Relaxed structures from a DFT study of interstitial B at the coincidence interface of tetragonal MoSi2(110) with N-terminated wurtzite AlN(000-1)

They can include metastable forms and reference structures, such as a clean host or a free molecule. Learned potentials proposed many of the starting structures, and made any amorphous part.

A slab (Al36BMo27N36Si54, net moment 0.9 μB), relaxed in r2SCAN with the first 30 atoms held:
154
Lattice="9.0347 0 0 4.4959 7.8367 0 0 0 37.78" pbc="T T F"
N 1.298 1.207 13.974
N 8.833 3.816 14.021
N 7.306 6.453 14.024
N 4.281 1.218 14.091
N 7.326 1.229 14.098
N 2.79 3.796 14.084
N 5.795 3.817 14.109
N 4.314 6.432 14.093
N 10.301 6.428 14.138
Al 2.757 0.34 14.695
Al 8.858 0.356 14.735
Al 10.304 2.911 14.682
Al 5.811 0.359 14.801
Al 4.296 2.95 14.805
Al 7.338 2.995 14.759
Al 8.756 5.531 14.757
Al 5.85 5.563 14.759
Al 11.84 5.551 14.793
Si 12.154 7.495 17.202
Mo 0.936 0.997 17.265
Si 7.702 2.291 17.278
Si 9.954 3.616 17.256
Mo 7.682 4.904 17.3
Si 5.426 6.222 17.276
Si 9.951 6.218 17.268
Si 7.698 7.517 17.259
Mo 5.437 1.001 17.413
Si 3.211 2.314 17.371
Si 5.39 3.575 17.36
Mo 3.178 4.898 17.41
B 11.813 7.305 6.218
N 6.027 0.21 6.527
N 8.584 0.213 6.526
N 10.31 2.957 6.526
N 11.805 5.834 6.521
N 5.787 5.564 6.571
N 2.793 0.333 6.667
N 4.296 2.957 6.663
N 7.294 2.963 6.671
N 8.788 5.563 6.682
Al 1.173 1.214 6.933
Al 2.728 3.925 6.936
Al 4.424 1.142 6.988
Al 8.82 3.812 7.04
Al 5.837 3.886 7.103
Al 7.258 6.369 7.101
Al 7.311 1.332 7.289
Al 4.408 6.362 7.254
Al 10.207 6.374 7.295
N 1.264 1.18 8.927
N 4.337 1.196 8.938
N 2.807 3.863 8.93
N 8.807 3.825 9.039
N 7.31 1.212 9.135
N 5.802 3.819 9.054
N 4.29 6.429 9.117
N 7.303 6.432 9.053
N 10.315 6.436 9.138
Al 10.334 2.947 9.516
Al 2.798 0.347 9.561
Al 4.288 2.952 9.582
Al 5.801 0.342 9.711
Al 8.83 0.335 9.673
Al 7.31 2.973 9.669
Al 8.794 5.549 9.667
Al 11.824 5.549 9.697
Al 5.808 5.551 9.666
N 2.812 0.349 11.486
N 4.294 2.945 11.52
N 10.338 2.952 11.469
N 5.804 0.34 11.607
N 8.819 0.335 11.566
N 7.305 2.955 11.576
N 5.799 5.555 11.572
N 8.814 5.565 11.566
N 11.819 5.557 11.601
Al 1.304 1.218 12.083
Al 8.832 3.817 12.123
Al 7.307 6.447 12.131
Al 4.291 1.219 12.174
Al 7.32 1.219 12.192
Al 2.791 3.804 12.16
Al 5.793 3.815 12.175
Al 4.3 6.431 12.189
Al 10.306 6.428 12.22
Si 4.323 0.34 19.538
Si 8.852 0.348 19.479
Si 2.035 1.633 19.532
Si 6.562 1.637 19.538
Mo 8.826 2.949 19.544
Si 6.575 4.263 19.535
Si 11.088 4.261 19.536
Si 4.292 5.557 19.537
Si 8.803 5.553 19.501
Mo 6.556 6.868 19.544
Mo 4.305 2.947 19.615
Mo 11.078 6.87 19.569
Mo 0.923 0.989 21.811
Mo 5.443 0.989 21.831
Si 3.187 2.299 21.811
Si 7.712 2.301 21.796
Si 5.431 3.599 21.817
Si 9.94 3.597 21.798
Mo 3.175 4.91 21.829
Mo 7.695 4.909 21.818
Si 5.443 6.224 21.801
Si 9.958 6.221 21.794
Si 7.672 7.511 21.804
Si 12.19 7.514 21.791
Si 4.326 0.341 24.077
Si 8.842 0.337 24.057
Si 2.041 1.631 24.058
Si 6.559 1.634 24.066
Mo 8.831 2.943 24.079
Mo 4.309 2.953 24.078
Si 6.585 4.268 24.073
Si 11.091 4.262 24.06
Si 4.293 5.559 24.07
Si 8.81 5.558 24.071
Mo 6.555 6.871 24.085
Mo 11.073 6.864 24.082
Mo 0.924 0.972 26.341
Mo 5.439 0.99 26.336
Si 3.184 2.295 26.302
Si 7.703 2.296 26.324
Si 5.443 3.605 26.305
Si 9.941 3.593 26.328
Mo 3.184 4.906 26.349
Mo 7.691 4.914 26.337
Si 12.194 7.517 26.322
Si 5.456 6.213 26.362
Si 9.948 6.218 26.359
Si 7.674 7.506 26.385
Si 2.062 1.654 28.529
Mo 4.274 2.947 28.523
Mo 8.844 2.961 28.525
Mo 11.083 6.906 28.538
Si 4.382 0.253 28.647
Si 8.84 0.397 28.585
Si 6.505 1.73 28.597
Si 6.642 4.213 28.607
Si 11.015 4.325 28.574
Si 4.334 5.454 28.564
Si 8.819 5.565 28.732
Mo 6.56 6.833 28.667
Si 7.5 1.202 30.649
Si 3.538 1.27 30.619
Mo 4.071 6.727 30.612
Mo 1.005 1.33 30.728
Mo 3.292 3.775 30.669
Si 9.705 3.782 30.828
Si 5.722 4.833 30.773
Si 10.807 5.869 30.841
Si 6.582 6.976 31.288

A slab (Al36BMo27N36Si54, net moment 6.1 μB), relaxed in r2SCAN with the first 30 atoms held:
154
Lattice="9.0347 0 0 4.4959 7.8367 0 0 0 37.78" pbc="T T F"
N 1.298 1.207 13.974
N 8.833 3.816 14.021
N 7.306 6.453 14.024
N 4.281 1.218 14.091
N 7.326 1.229 14.098
N 2.79 3.796 14.084
N 5.795 3.817 14.109
N 4.314 6.432 14.093
N 10.301 6.428 14.138
Al 2.757 0.34 14.695
Al 8.858 0.356 14.735
Al 10.304 2.911 14.682
Al 5.811 0.359 14.801
Al 4.296 2.95 14.805
Al 7.338 2.995 14.759
Al 8.756 5.531 14.757
Al 5.85 5.563 14.759
Al 11.84 5.551 14.793
Si 12.154 7.495 17.202
Mo 0.936 0.997 17.265
Si 7.702 2.291 17.278
Si 9.954 3.616 17.256
Mo 7.682 4.904 17.3
Si 5.426 6.222 17.276
Si 9.951 6.218 17.268
Si 7.698 7.517 17.259
Mo 5.437 1.001 17.413
Si 3.211 2.314 17.371
Si 5.39 3.575 17.36
Mo 3.178 4.898 17.41
N 5.815 0.337 6.499
N 10.325 2.952 6.506
N 5.798 5.564 6.502
N 4.301 2.95 6.748
N 7.311 2.95 6.75
N 11.822 5.565 6.749
N 2.804 0.339 6.754
N 8.824 0.337 6.755
N 8.813 5.565 6.752
Al 4.383 1.169 7.102
Al 7.246 1.169 7.107
Al 1.295 1.292 7.095
Al 2.726 3.784 7.099
Al 8.888 3.782 7.097
Al 5.806 3.906 7.101
Al 4.364 6.392 7.105
Al 7.234 6.392 7.099
Al 10.318 6.52 7.108
N 1.294 1.206 9.038
N 4.314 1.214 9.042
N 7.317 1.212 9.046
N 2.803 3.83 9.041
N 5.807 3.82 9.04
N 8.812 3.826 9.038
N 4.29 6.432 9.046
N 7.308 6.433 9.039
N 10.322 6.437 9.047
Al 2.809 0.339 9.621
Al 8.819 0.335 9.634
Al 4.303 2.952 9.643
Al 7.31 2.951 9.641
Al 10.327 2.956 9.615
Al 5.799 5.561 9.637
Al 8.817 5.567 9.637
Al 5.815 0.338 9.658
Al 11.822 5.565 9.658
N 2.812 0.34 11.526
N 8.813 0.332 11.546
N 10.33 2.957 11.522
N 8.819 5.568 11.546
N 5.814 0.336 11.581
N 4.303 2.951 11.559
N 7.306 2.951 11.557
N 5.797 5.557 11.554
N 11.819 5.565 11.581
Al 1.296 1.209 12.087
Al 8.822 3.825 12.129
Al 7.309 6.438 12.132
Al 4.303 1.213 12.172
Al 7.32 1.215 12.183
Al 2.796 3.818 12.166
Al 5.803 3.821 12.177
Al 4.298 6.434 12.18
Al 10.311 6.432 12.21
Si 4.324 0.341 19.538
Si 8.851 0.348 19.477
Si 2.035 1.633 19.53
Si 6.562 1.638 19.538
Mo 8.826 2.949 19.546
Si 6.576 4.264 19.535
Si 11.087 4.262 19.536
Si 4.292 5.558 19.535
Si 8.803 5.553 19.501
Mo 6.556 6.869 19.545
Mo 4.305 2.948 19.614
Mo 11.077 6.87 19.57
Mo 0.922 0.988 21.81
Mo 5.443 0.992 21.834
Si 3.189 2.301 21.808
Si 7.71 2.302 21.799
Si 5.434 3.602 21.812
Si 9.938 3.598 21.798
Mo 3.175 4.91 21.829
Mo 7.695 4.911 21.82
Si 5.441 6.223 21.799
Si 9.958 6.222 21.799
Si 7.674 7.511 21.802
Si 12.186 7.513 21.791
Si 8.832 0.335 24.042
Si 2.041 1.633 24.039
Si 4.331 0.341 24.079
Si 6.556 1.633 24.079
Mo 8.826 2.945 24.081
Mo 4.314 2.957 24.077
Si 6.585 4.265 24.076
Si 11.092 4.269 24.06
Si 4.292 5.56 24.072
Si 8.807 5.557 24.08
Mo 6.556 6.87 24.083
Mo 11.069 6.864 24.086
Mo 0.907 0.987 26.301
Si 3.218 2.314 26.256
Si 7.701 2.3 26.338
Si 9.953 3.611 26.314
Mo 3.178 4.925 26.346
Si 5.445 6.198 26.343
Si 12.17 7.51 26.348
Mo 5.451 0.979 26.359
Si 5.446 3.587 26.35
Mo 7.702 4.899 26.361
Si 9.956 6.223 26.393
Si 7.683 7.503 26.355
Si 2.093 1.657 28.289
Si 8.824 0.371 28.487
Mo 4.26 2.918 28.501
Mo 8.882 2.97 28.584
Si 11.076 4.289 28.615
Si 4.34 5.446 28.613
Mo 6.56 6.822 28.57
Si 4.28 0.291 28.696
Si 6.522 1.659 28.747
Si 6.629 4.188 28.664
Si 8.809 5.596 28.677
Mo 11.074 6.895 28.656
Mo 2.306 1.328 30.588
Si 8.608 1.571 30.647
Mo 4.466 6.994 30.588
B 6.619 0.629 30.676
Si 10.047 3.502 30.817
Mo 3.305 4.366 30.776
Si 5.88 4.84 30.849
Si 4.766 1.91 30.851
Si 7.062 6.816 31.144
Si 11.032 6.487 31.18

A slab (Al36BMo27N36Si54, net moment 3.2 μB), relaxed in r2SCAN with the first 30 atoms held:
154
Lattice="9.0347 0 0 4.4959 7.8367 0 0 0 37.78" pbc="T T F"
N 1.298 1.207 13.974
N 8.833 3.816 14.021
N 7.306 6.453 14.024
N 4.281 1.218 14.091
N 7.326 1.229 14.098
N 2.79 3.796 14.084
N 5.795 3.817 14.109
N 4.314 6.432 14.093
N 10.301 6.428 14.138
Al 2.757 0.34 14.695
Al 8.858 0.356 14.735
Al 10.304 2.911 14.682
Al 5.811 0.359 14.801
Al 4.296 2.95 14.805
Al 7.338 2.995 14.759
Al 8.756 5.531 14.757
Al 5.85 5.563 14.759
Al 11.84 5.551 14.793
Si 12.154 7.495 17.202
Mo 0.936 0.997 17.265
Si 7.702 2.291 17.278
Si 9.954 3.616 17.256
Mo 7.682 4.904 17.3
Si 5.426 6.222 17.276
Si 9.951 6.218 17.268
Si 7.698 7.517 17.259
Mo 5.437 1.001 17.413
Si 3.211 2.314 17.371
Si 5.39 3.575 17.36
Mo 3.178 4.898 17.41
B 5.793 7.301 6.224
N 2.573 0.198 6.527
N 9.051 0.194 6.528
N 5.814 0.327 6.542
N 5.793 5.817 6.53
N 10.322 2.948 6.594
N 8.815 5.547 6.644
N 7.318 2.949 6.659
N 4.293 2.95 6.655
N 11.811 5.547 6.663
Al 4.242 1.114 6.94
Al 7.383 1.113 6.945
Al 5.805 3.958 6.981
Al 10.306 6.43 7.046
Al 2.726 3.826 7.106
Al 8.883 3.834 7.097
Al 1.292 1.347 7.257
Al 4.18 6.368 7.291
Al 7.417 6.365 7.274
N 4.28 1.202 8.929
N 7.35 1.2 8.933
N 5.806 3.851 8.934
N 10.324 6.434 9.042
N 1.293 1.21 9.117
N 2.804 3.83 9.057
N 8.812 3.824 9.054
N 4.289 6.428 9.136
N 7.306 6.429 9.124
Al 5.815 0.348 9.561
Al 4.309 2.942 9.581
Al 7.305 2.941 9.578
Al 10.327 2.972 9.646
Al 2.817 0.347 9.66
Al 8.81 0.345 9.675
Al 5.8 5.549 9.689
Al 8.839 5.558 9.662
Al 11.799 5.557 9.69
N 2.819 0.344 11.546
N 5.814 0.344 11.531
N 4.312 2.947 11.52
N 7.297 2.946 11.517
N 10.331 2.962 11.543
N 8.807 0.336 11.566
N 5.798 5.547 11.579
N 8.824 5.566 11.563
N 11.816 5.563 11.601
Al 1.296 1.214 12.095
Al 8.814 3.82 12.127
Al 7.314 6.436 12.14
Al 4.316 1.217 12.166
Al 7.308 1.218 12.178
Al 2.804 3.813 12.165
Al 5.803 3.807 12.179
Al 4.294 6.432 12.189
Al 10.311 6.444 12.205
Si 4.323 0.339 19.538
Si 8.852 0.347 19.479
Si 2.035 1.632 19.532
Si 6.562 1.637 19.538
Mo 8.826 2.949 19.544
Si 6.575 4.263 19.535
Si 11.088 4.261 19.536
Si 4.292 5.557 19.537
Si 8.803 5.552 19.501
Mo 6.556 6.868 19.544
Mo 4.305 2.947 19.615
Mo 11.078 6.87 19.569
Mo 0.923 0.989 21.811
Mo 5.443 0.989 21.831
Si 3.187 2.299 21.811
Si 7.712 2.301 21.796
Si 5.431 3.599 21.816
Si 9.94 3.597 21.798
Mo 3.175 4.91 21.829
Mo 7.695 4.909 21.818
Si 5.443 6.224 21.801
Si 9.959 6.221 21.794
Si 7.672 7.511 21.804
Si 12.19 7.513 21.791
Si 4.326 0.341 24.076
Si 8.842 0.337 24.057
Si 2.041 1.631 24.058
Si 6.559 1.634 24.066
Mo 8.831 2.943 24.079
Mo 4.309 2.953 24.078
Si 6.585 4.268 24.073
Si 11.091 4.262 24.06
Si 4.293 5.559 24.07
Si 8.81 5.558 24.071
Mo 6.555 6.871 24.085
Mo 11.073 6.864 24.082
Mo 0.924 0.972 26.341
Mo 5.439 0.991 26.335
Si 3.184 2.295 26.302
Si 7.703 2.297 26.323
Si 5.442 3.606 26.305
Si 9.94 3.594 26.328
Mo 3.183 4.906 26.349
Mo 7.691 4.914 26.337
Si 12.193 7.518 26.322
Si 5.455 6.214 26.362
Si 9.948 6.218 26.359
Si 7.673 7.506 26.385
Si 2.062 1.655 28.529
Mo 4.274 2.948 28.523
Mo 8.844 2.962 28.525
Mo 11.082 6.907 28.539
Si 4.381 0.254 28.647
Si 8.84 0.397 28.584
Si 6.505 1.731 28.597
Si 6.642 4.213 28.607
Si 11.014 4.326 28.574
Si 4.333 5.454 28.564
Si 8.819 5.566 28.733
Mo 6.56 6.834 28.667
Si 7.5 1.201 30.649
Si 3.536 1.27 30.618
Mo 4.071 6.726 30.613
Mo 1.004 1.33 30.728
Mo 3.291 3.776 30.669
Si 9.704 3.783 30.828
Si 5.721 4.833 30.772
Si 10.807 5.87 30.842
Si 6.582 6.976 31.287

A slab (Al36BMo27N36Si54, net moment 5.7 μB), relaxed in r2SCAN with the first 30 atoms held:
154
Lattice="9.0347 0 0 4.4959 7.8367 0 0 0 37.78" pbc="T T F"
N 1.298 1.207 13.974
N 8.833 3.816 14.021
N 7.306 6.453 14.024
N 4.281 1.218 14.091
N 7.326 1.229 14.098
N 2.79 3.796 14.084
N 5.795 3.817 14.109
N 4.314 6.432 14.093
N 10.301 6.428 14.138
Al 2.757 0.34 14.695
Al 8.858 0.356 14.735
Al 10.304 2.911 14.682
Al 5.811 0.359 14.801
Al 4.296 2.95 14.805
Al 7.338 2.995 14.759
Al 8.756 5.531 14.757
Al 5.85 5.563 14.759
Al 11.84 5.551 14.793
Si 12.154 7.495 17.202
Mo 0.936 0.997 17.265
Si 7.702 2.291 17.278
Si 9.954 3.616 17.256
Mo 7.682 4.904 17.3
Si 5.426 6.222 17.276
Si 9.951 6.218 17.268
Si 7.698 7.517 17.259
Mo 5.437 1.001 17.413
Si 3.211 2.314 17.371
Si 5.39 3.575 17.36
Mo 3.178 4.898 17.41
N 5.815 0.337 6.499
N 10.325 2.952 6.505
N 5.798 5.563 6.503
N 4.301 2.95 6.748
N 7.311 2.95 6.75
N 11.822 5.565 6.749
N 2.804 0.339 6.754
N 8.823 0.337 6.755
N 8.813 5.565 6.752
Al 4.383 1.169 7.102
Al 7.246 1.169 7.107
Al 1.295 1.292 7.095
Al 2.726 3.784 7.099
Al 8.888 3.782 7.097
Al 5.806 3.906 7.101
Al 4.364 6.392 7.106
Al 7.234 6.392 7.099
Al 10.318 6.519 7.108
N 1.294 1.206 9.038
N 4.314 1.214 9.041
N 7.317 1.212 9.046
N 2.803 3.83 9.041
N 5.806 3.82 9.04
N 8.812 3.826 9.038
N 4.29 6.432 9.046
N 7.308 6.433 9.039
N 10.322 6.437 9.047
Al 2.809 0.339 9.621
Al 8.819 0.335 9.634
Al 4.303 2.952 9.643
Al 7.31 2.951 9.641
Al 10.327 2.956 9.615
Al 5.799 5.561 9.637
Al 8.817 5.567 9.637
Al 5.815 0.338 9.658
Al 11.822 5.565 9.658
N 2.812 0.34 11.526
N 8.813 0.332 11.546
N 10.33 2.957 11.522
N 8.819 5.568 11.546
N 5.814 0.336 11.581
N 4.303 2.951 11.559
N 7.306 2.951 11.557
N 5.797 5.557 11.553
N 11.819 5.565 11.581
Al 1.296 1.209 12.087
Al 8.822 3.824 12.129
Al 7.309 6.438 12.132
Al 4.303 1.213 12.172
Al 7.32 1.215 12.182
Al 2.796 3.818 12.166
Al 5.803 3.821 12.177
Al 4.298 6.434 12.18
Al 10.311 6.432 12.21
Si 4.324 0.341 19.537
Si 8.852 0.349 19.478
Si 2.034 1.633 19.532
Si 6.562 1.638 19.538
Mo 8.826 2.95 19.547
Si 6.575 4.263 19.534
Si 11.087 4.261 19.535
Si 4.291 5.557 19.535
Si 8.802 5.553 19.499
Mo 6.556 6.869 19.546
Mo 4.304 2.947 19.616
Mo 11.078 6.871 19.571
Mo 0.923 0.989 21.816
Mo 5.445 0.991 21.835
Si 3.186 2.299 21.813
Si 7.713 2.303 21.799
Si 5.429 3.598 21.816
Si 9.938 3.596 21.802
Mo 3.173 4.909 21.831
Mo 7.692 4.912 21.819
Si 5.441 6.225 21.795
Si 9.96 6.223 21.791
Si 7.672 7.513 21.799
Si 12.191 7.516 21.79
Si 4.328 0.345 24.065
Si 8.845 0.349 24.066
Si 2.037 1.637 24.069
Si 6.565 1.637 24.075
Mo 8.828 2.947 24.086
Mo 4.305 2.953 24.084
Si 6.579 4.263 24.065
Si 11.088 4.257 24.062
Si 4.289 5.555 24.056
Si 8.808 5.556 24.053
Mo 6.555 6.874 24.087
Mo 11.078 6.864 24.08
Mo 5.453 0.99 26.33
Si 3.187 2.284 26.334
Si 5.433 3.584 26.318
Mo 3.166 4.899 26.35
Mo 7.699 4.908 26.328
Si 5.438 6.233 26.323
Si 9.954 6.224 26.314
Si 7.681 7.532 26.35
Si 12.204 7.517 26.321
Mo 0.915 1.004 26.376
Si 7.713 2.31 26.388
Si 9.929 3.596 26.353
Mo 4.325 2.892 28.516
Si 6.56 4.372 28.498
Si 4.376 5.445 28.495
Mo 6.546 6.866 28.55
Mo 11.083 6.861 28.513
Si 8.774 0.367 28.649
Si 6.553 1.51 28.596
Si 2.047 1.636 28.633
Si 11.039 4.301 28.555
Si 8.806 5.625 28.599
Si 4.374 0.259 28.657
Mo 8.787 3.011 28.691
B 6.481 2.97 29.978
Mo 4.129 6.452 30.631
Mo 2.385 3.185 30.687
Si 4.815 4.011 30.728
Si 10.762 5.693 30.703
Mo 0.911 0.855 30.766
Si 3.461 0.853 30.826
Si 8.584 4.778 30.947
Si 6.699 6.433 31.053
Si 8.122 2.479 31.197

A slab (Al36Mo27N36Si54, net moment 6.1 μB), relaxed in r2SCAN with the first 30 atoms held:
153
Lattice="9.0347 0 0 4.4959 7.8367 0 0 0 37.78" pbc="T T F"
N 1.298 1.207 13.974
N 8.833 3.816 14.021
N 7.306 6.453 14.024
N 4.281 1.218 14.091
N 7.326 1.229 14.098
N 2.79 3.796 14.084
N 5.795 3.817 14.109
N 4.314 6.432 14.093
N 10.301 6.428 14.138
Al 2.757 0.34 14.695
Al 8.858 0.356 14.735
Al 10.304 2.911 14.682
Al 5.811 0.359 14.801
Al 4.296 2.95 14.805
Al 7.338 2.995 14.759
Al 8.756 5.531 14.757
Al 5.85 5.563 14.759
Al 11.84 5.551 14.793
Si 12.154 7.495 17.202
Mo 0.936 0.997 17.265
Si 7.702 2.291 17.278
Si 9.954 3.616 17.256
Mo 7.682 4.904 17.3
Si 5.426 6.222 17.276
Si 9.951 6.218 17.268
Si 7.698 7.517 17.259
Mo 5.437 1.001 17.413
Si 3.211 2.314 17.371
Si 5.39 3.575 17.36
Mo 3.178 4.898 17.41
N 5.815 0.337 6.5
N 10.325 2.952 6.505
N 5.798 5.563 6.502
N 4.301 2.95 6.748
N 11.822 5.565 6.749
N 2.804 0.339 6.754
N 8.823 0.337 6.755
N 7.311 2.95 6.75
N 8.813 5.565 6.752
Al 4.383 1.169 7.102
Al 7.246 1.169 7.107
Al 1.295 1.293 7.095
Al 2.726 3.784 7.099
Al 8.888 3.782 7.097
Al 5.806 3.906 7.101
Al 4.364 6.392 7.106
Al 7.233 6.392 7.099
Al 10.318 6.519 7.108
N 1.294 1.206 9.038
N 4.314 1.214 9.042
N 7.317 1.212 9.047
N 2.803 3.83 9.041
N 5.806 3.82 9.04
N 8.812 3.826 9.038
N 4.29 6.432 9.046
N 7.308 6.433 9.039
N 10.322 6.437 9.048
Al 2.809 0.339 9.621
Al 8.819 0.335 9.634
Al 4.303 2.952 9.643
Al 7.31 2.951 9.641
Al 10.327 2.956 9.615
Al 5.799 5.561 9.637
Al 8.817 5.567 9.637
Al 5.815 0.338 9.658
Al 11.822 5.565 9.658
N 2.812 0.34 11.526
N 8.813 0.332 11.546
N 10.33 2.957 11.522
N 8.819 5.568 11.546
N 5.814 0.336 11.581
N 4.303 2.951 11.559
N 7.306 2.951 11.557
N 5.797 5.557 11.554
N 11.819 5.565 11.582
Al 1.296 1.209 12.087
Al 8.822 3.824 12.129
Al 7.309 6.438 12.132
Al 4.303 1.213 12.172
Al 7.32 1.215 12.183
Al 2.796 3.818 12.166
Al 5.803 3.821 12.177
Al 4.298 6.434 12.18
Al 10.311 6.432 12.21
Si 4.323 0.341 19.537
Si 8.852 0.349 19.479
Si 2.034 1.633 19.532
Si 6.562 1.638 19.537
Mo 8.826 2.95 19.547
Si 6.575 4.263 19.534
Si 11.087 4.262 19.535
Si 4.291 5.558 19.535
Si 8.802 5.553 19.5
Mo 6.556 6.869 19.546
Mo 4.304 2.947 19.617
Mo 11.077 6.871 19.571
Mo 0.923 0.99 21.818
Mo 5.444 0.991 21.834
Si 3.185 2.3 21.815
Si 7.712 2.303 21.797
Si 5.428 3.599 21.816
Si 9.939 3.597 21.797
Mo 3.173 4.91 21.829
Mo 7.693 4.912 21.822
Si 5.441 6.226 21.795
Si 9.959 6.223 21.794
Si 7.671 7.513 21.797
Si 12.191 7.516 21.79
Si 4.327 0.344 24.06
Si 8.843 0.346 24.065
Si 2.035 1.635 24.078
Si 6.561 1.637 24.068
Mo 8.829 2.947 24.087
Mo 4.302 2.957 24.084
Si 6.58 4.266 24.068
Si 11.09 4.261 24.056
Si 4.291 5.557 24.059
Si 8.806 5.556 24.067
Mo 6.551 6.876 24.087
Mo 11.082 6.861 24.084
Mo 5.45 0.987 26.307
Si 3.183 2.286 26.328
Si 7.72 2.306 26.341
Si 5.44 3.587 26.321
Si 9.935 3.599 26.339
Mo 3.167 4.909 26.348
Mo 7.684 4.915 26.345
Si 5.44 6.227 26.322
Si 9.945 6.233 26.319
Si 7.671 7.518 26.34
Si 12.211 7.526 26.34
Mo 0.928 0.985 26.401
Si 6.587 1.651 28.512
Mo 4.359 2.843 28.526
Si 11.008 4.354 28.518
Si 4.378 5.416 28.475
Mo 11.075 6.92 28.529
Si 4.376 0.297 28.586
Mo 8.809 3.022 28.591
Si 8.801 5.643 28.618
Mo 6.528 6.835 28.605
Si 2.081 1.635 28.651
Si 6.585 4.206 28.669
Si 8.777 0.453 28.828
Mo 2.155 3.265 30.647
Mo 3.912 6.397 30.62
Si 3.782 1.425 30.72
Si 4.588 4.062 30.67
Si 10.546 5.797 30.69
Mo 1.52 0.236 30.827
Si 8.637 4.35 30.826
Si 6.531 5.586 30.898
Si 8.961 2.076 31.075

A slab (Al36BMo27N36Si54, net moment 6.1 μB), relaxed in r2SCAN with the first 30 atoms held:
154
Lattice="9.0347 0 0 4.4959 7.8367 0 0 0 37.78" pbc="T T F"
N 1.298 1.207 13.974
N 8.833 3.816 14.021
N 7.306 6.453 14.024
N 4.281 1.218 14.091
N 7.326 1.229 14.098
N 2.79 3.796 14.084
N 5.795 3.817 14.109
N 4.314 6.432 14.093
N 10.301 6.428 14.138
Al 2.757 0.34 14.695
Al 8.858 0.356 14.735
Al 10.304 2.911 14.682
Al 5.811 0.359 14.801
Al 4.296 2.95 14.805
Al 7.338 2.995 14.759
Al 8.756 5.531 14.757
Al 5.85 5.563 14.759
Al 11.84 5.551 14.793
Si 12.154 7.495 17.202
Mo 0.936 0.997 17.265
Si 7.702 2.291 17.278
Si 9.954 3.616 17.256
Mo 7.682 4.904 17.3
Si 5.426 6.222 17.276
Si 9.951 6.218 17.268
Si 7.698 7.517 17.259
Mo 5.437 1.001 17.413
Si 3.211 2.314 17.371
Si 5.39 3.575 17.36
Mo 3.178 4.898 17.41
N 5.815 0.337 6.5
N 10.325 2.952 6.506
N 5.798 5.563 6.502
N 4.301 2.95 6.748
N 7.311 2.95 6.75
N 11.822 5.565 6.749
N 2.804 0.339 6.754
N 8.823 0.337 6.755
N 8.813 5.565 6.752
Al 4.383 1.169 7.102
Al 7.246 1.169 7.107
Al 1.295 1.292 7.095
Al 2.726 3.784 7.1
Al 8.888 3.782 7.097
Al 5.806 3.906 7.101
Al 4.364 6.392 7.105
Al 7.234 6.392 7.099
Al 10.318 6.519 7.108
N 1.294 1.206 9.038
N 4.314 1.214 9.042
N 7.317 1.212 9.046
N 2.803 3.83 9.041
N 5.806 3.82 9.04
N 8.812 3.826 9.038
N 4.29 6.432 9.046
N 7.308 6.433 9.039
N 10.322 6.437 9.048
Al 2.809 0.339 9.621
Al 8.819 0.335 9.634
Al 4.303 2.952 9.643
Al 7.31 2.951 9.641
Al 10.327 2.956 9.615
Al 5.799 5.561 9.637
Al 8.817 5.567 9.637
Al 5.815 0.338 9.658
Al 11.822 5.565 9.658
N 2.812 0.34 11.526
N 8.813 0.332 11.546
N 10.33 2.957 11.522
N 8.819 5.568 11.546
N 5.814 0.336 11.581
N 4.303 2.951 11.559
N 7.306 2.951 11.557
N 5.797 5.557 11.553
N 11.819 5.565 11.582
Al 1.296 1.209 12.087
Al 8.822 3.824 12.129
Al 7.308 6.438 12.132
Al 4.303 1.213 12.172
Al 7.32 1.215 12.182
Al 2.796 3.818 12.166
Al 5.803 3.821 12.177
Al 4.298 6.434 12.18
Al 10.311 6.432 12.21
Si 4.324 0.341 19.538
Si 8.851 0.348 19.476
Si 2.035 1.633 19.529
Si 6.562 1.637 19.538
Mo 8.826 2.95 19.547
Si 6.576 4.264 19.533
Si 11.088 4.262 19.535
Si 4.292 5.558 19.535
Si 8.802 5.553 19.5
Mo 6.557 6.869 19.547
Mo 4.305 2.948 19.616
Mo 11.077 6.87 19.571
Mo 0.923 0.988 21.812
Mo 5.444 0.991 21.836
Si 3.191 2.302 21.808
Si 7.711 2.303 21.798
Si 5.433 3.602 21.811
Si 9.938 3.598 21.798
Mo 3.174 4.911 21.832
Mo 7.695 4.91 21.822
Si 5.442 6.223 21.798
Si 9.958 6.223 21.794
Si 7.673 7.511 21.802
Si 12.187 7.513 21.787
Si 8.834 0.336 24.039
Si 2.041 1.632 24.036
Si 4.331 0.341 24.079
Si 6.557 1.636 24.078
Mo 8.829 2.944 24.088
Mo 4.314 2.958 24.079
Si 6.585 4.265 24.076
Si 11.092 4.269 24.058
Si 4.292 5.559 24.073
Si 8.806 5.555 24.074
Mo 6.556 6.868 24.087
Mo 11.069 6.865 24.09
Si 3.208 2.311 26.243
Mo 0.909 0.985 26.303
Si 5.445 3.592 26.346
Si 9.957 3.608 26.327
Si 12.18 7.517 26.329
Mo 5.432 1 26.367
Si 7.706 2.302 26.35
Mo 3.189 4.904 26.362
Mo 7.703 4.894 26.361
Si 5.448 6.197 26.352
Si 9.95 6.221 26.364
Si 7.677 7.498 26.36
Si 2.087 1.639 28.289
Si 8.828 0.347 28.494
Mo 4.27 2.924 28.585
Mo 8.906 2.969 28.608
Si 4.351 5.469 28.61
Mo 6.572 6.796 28.604
Mo 11.045 6.933 28.553
Si 4.281 0.285 28.677
Si 6.548 1.654 28.746
Si 6.656 4.193 28.651
Si 11.07 4.348 28.652
Si 8.829 5.595 28.655
B 6.581 0.477 30.637
Mo 2.206 1.348 30.595
Si 8.543 1.533 30.642
Mo 4.296 6.919 30.587
Mo 3.573 4.003 30.763
Si 4.77 1.638 30.885
Si 10.1 3.608 30.865
Si 5.958 4.919 30.859
Si 10.959 6.159 30.944
Si 6.926 6.9 31.211
